compound & symmetry & case & functional & remark & result & experimental value \\
\hline
ordered Zr$_{0.5}$Ti$_{0.5}$Si$_2$ & F222, orthorhombic & - & PBEsol & - & electronic density of states near the Fermi level (within about 0.2 eV) 0.351 states/eV per atom & - \\
Ti$_2$Pt$_2$GeSi & P$\bar{4}$m2, tetragonal & Au at the Pt position (AuPt), 1 out of 16 & PBEsol & doubtful: the moment doesn't fit the electron count, so bands are partly filled on this k-mesh & calculated largest eigenvalue gap in the neighborhood of the Fermi level 0.851 eV; calculated energy separation between the highest filled and lowest empty states 0.000 eV & - \\
GeCSi$_{10}$ & Cm, monoclinic & - & PBEsol & - & electronic density of states near the Fermi level (within about 0.4 eV) 0.091 states/eV per atom & - \\
Cs2MnH6 & Fm-3m & - & PBE & - & calculated band-gap energy 2.9 eV & - \\
Ga$_2$NP & P3m1, trigonal & neutral Ga vacancy (VGa) (next to 4 N), relative to the pure elements, supercell of 32 atoms & r2SCAN & - & defect formation energy 4.6 eV & - \\
Ta$_2$Ga$_3$ & P4/m, tetragonal & (100) face, 22.4 Å thick layer & PBE & - & γ$_{surf}$ 1.5 J m-2 & - \\
Al$_5$InAs$_2$P$_4$ & P1, triclinic & - & revPBE+D3(BJ) & doubtful: it includes the strain energy of another functional's geometry & heat of formation -0.4 eV/atom & - \\
LaBr2Cl & Pm & - & PBEsol & - & mean atomic volume 29 Å^3/atom & - \\
Nb2C & - & (10-10) film, about 8 Å thick, with V for the outermost Nb & PBEsol & - & mean NN distance 2.098 Å; z$_{max}$ − z$_{min}$ of the atomic positions 6.291 Å; nearest-neighbor distance between a substituted site and the rest of the film 2.003 Å & - \\
Hf4Se7Te & Pm & Bi substituting for Se (site 1 of 7), 7.14% Bi & r2SCAN+D3(BJ) & - & unit-cell parameter a 6.530 Å; lattice parameter b 3.767 Å; unit-cell parameter c 12.81 Å; ⟨d$_{NN}$⟩ (dopant site, 3-fold coordination) 3.017 Å; relative change in mean atomic volume 1.344 % & - \\
NbWHfTiO$_8$ & Pm, monoclinic & - & PBE & - & electronic density of states near the Fermi level (within about 0.4 eV) 0.421 states/eV per atom & - \\
HfNbS$_4$ & P2/m, monoclinic & 2D sheet, 1L nanosheet & PBE+D3(BJ) & - & energy of cleavage 0.5 J m-2 & - \\
Hf$_2$RuNi & P4/mmm, tetragonal & - & PET-OMat-S (machine-learned potential) & without LO-TO splitting & highest Γ-point phonon frequency 179 cm-1 & - \\
Fe4Co & C2/m & - & CHGNet 0.3.0 (machine-learned potential) & - & mean atomic volume 11 Å^3/atom & - \\
ordered Ga$_{0.5}$Al$_{0.5}$N & P3m1, trigonal & Sn at the Al position (SnAl) (site 2 of 2), 1 out of 8 & revTPSS & - & calculated largest eigenvalue gap in the neighborhood of the Fermi level 2.002 eV; calculated energy separation between the highest filled and lowest empty states 0.000 eV & - \\
WSSe & R3m, rhombohedral & - & PBE+D3(BJ) & - & mean atomic volume 19 Å^3/atom & - \\
W$_3$Si$_2$Ge$_4$ & Fmm2, orthorhombic & - & SevenNet-l3i5 (machine-learned potential) & - & incompressibility 196 GPa & - \\
Zn$_6$SSe$_5$ & P3m1, trigonal & P at the S position (PS), 1 out of 4 & PBE & - & calculated largest eigenvalue gap in the neighborhood of the Fermi level 1.383 eV; calculated energy separation between the highest filled and lowest empty states 0.000 eV & - \\
B20 PtAl & P213 & (001) surface, 7.4 Å film & PBE & - & electronic density of states near the Fermi level (within about 0.2 eV) 0.351 states/eV per atom & - \\
TaCo$_2$Cu & P3m1, trigonal & - & r2SCAN & - & electronic density of states near the Fermi level (within about 0.2 eV) 0.711 states/eV per atom; average electron speed at the Fermi level 3.609 10⁵ m/s; spin polarization around the Fermi energy -36.42 %; max. atomic spin moment m$_s$ 1.989 μB & - \\
BiSb$_3$Se$_3$Te$_3$ & - & neutral Se vacancy (VSe) (next to 1 Bi and 5 Sb) in a sheet, cell size N$_{atoms}$ = 20 & HSE06 & doubtful & conduction band minimum below the vacuum level 4.0 eV & - \\
galena (lead sulfide) & Fm$\bar{3}$m, cubic & (110) face, 4.2 Å thick layer & PET-MAD-S 1.6 (machine-learned potential) & - & γ$_{surf}$ 0.2 J m-2 & - \\
InSnPBr & R3m, rhombohedral & - & r2SCAN & - & electronic density of states near the Fermi level (within about 0.4 eV) 0.352 states/eV per atom & - \\
cesium dichloroiodide & R$\bar{3}$m, rhombohedral & - & HSE06@PBE & - & calculated band-gap energy 3.2 eV & - \\
Ni3Sn-type lanthanum trialuminide & P6$_3$/mmc, hexagonal & (0001) face, 9.2 Å thick layer & r2SCAN+D3(BJ) & - & vacuum work function 3.2 eV & - \\
ordered W$_{0.5}$Mo$_{0.5}$ & Cmmm, orthorhombic & - & PBEsol & - & electronic density of states near the Fermi level (within about 0.2 eV) 0.527 states/eV per atom; average electron speed at the Fermi level 7.645 10⁵ m/s & - \\
GaAlS3 & Cm & (010) surface, 7.2 Å film & PBEsol & - & γ$_{surf}$ 0.4 J m-2 & - \\
α-gallium oxide & - & - & PBEsol+D3 & doubtful: it includes the strain energy of another functional's geometry & heat of formation -2.0 eV/atom & Ga2O3 (β, monoclinic, C2/m): formation enthalpy -1089.1 kJ/mol \\
LaCuOSe & P4/nmm & (100) surface, 6.0 Å film & PBEsol & - & γ$_{surf}$ 0.9 J m-2 & - \\
Hg2ZnTe3 & - & (010) film, about 13 Å thick ({110} on the underlying cubic axes), with S for the outermost Te & HSE06@PBE & - & calculated band-gap energy 0.9 eV & - \\
AuAg2 & P-3m1 & - & PBEsol & - & heat of formation 0.0 eV/atom & - \\
NaLiSe & F$\bar{4}$3m, cubic & - & SevenNet-l3i5 (machine-learned potential) & - & G$_H$ 12.06 GPa; isotropic Young's modulus in the Voigt–Reuss–Hill (VRH) scheme 31.41 GPa; elastic constant C$_{11}$ 49.93 GPa; elastic constant C$_{12}$ 14.78 GPa; elastic constant C$_{44}$ 9.33 GPa & - \\